carbon dioxide (R-3m) by r2SCAN+rVV10 -> E_ST (hole) 0.19 eV, STH level depth 1.01 eV
Ba7Ca16CdBr48 (Cm) by r2SCAN0 -> net spin moment 0.00 μB/atom
Cs2Ba2TiNb2O10 (Cmcm) by r2SCAN -> shear modulus G 33 GPa, Young's modulus 84 GPa
Se8S (C2) by r2SCAN+rVV10 -> ρ_calc 4.60 g/cm^3, energy above the lowest-energy combination of other phases 7 meV atom⁻¹, cohesive energy 2.74 eV/atom
CsBaCaH3S (I4mm), (1 1 0) surface plane by r2SCAN -> ionization potential 4.60 eV
Zr3Ir3SiP2 (P-62m) by r2SCAN (remark: the magnetic order is undecided) -> maximum magnetic moment on an individual atom 0.12 μB, spontaneous magnetization 0.05 T, spin polarization ratio at the Fermi energy (absolute value) 9 %, E(lowest non-FM order) − E(FM) 3.3 meV per magnetic atom
Sc2WC2Br (P-6m2) by r2SCAN -> shear modulus G 76 GPa, Young's modulus 193 GPa
MnWO4 (P2/c) by HSE06 -> net spin moment 0.00 μB/atom